Zn3Al2O6 in #160 / GGA-PBEsol / CBM effective mass: 0.28 m_e